Computed values

PBE+D3(BJ) gives a free-standing 2D crystal of zirconium disulfide (bilayer, one layer rotated by 180°, S directly above S) an interlayer binding energy of the bilayer of 0.267 J m⁻².
PBE+D3(BJ) predicts that a free-standing 2D crystal of hafnium diselenide (2L, θ = 0°, Se aligned over a deeper Se atom) has an interlayer binding energy of the bilayer of 0.410 J m⁻².
r2SCAN+D3(BJ) gives a free-standing 2D crystal of BiSbSeTe<sub>2</sub> (bilayer, 0° twist, Te atop Sb) an interlayer binding energy of the bilayer of 0.294 J m⁻².
PBE+D3(BJ) gives a free-standing 2D crystal of MoSTe (two monolayers stacked with a 180° twist, tellurium above molybdenum) an interlayer binding energy of the bilayer of 0.583 J m⁻².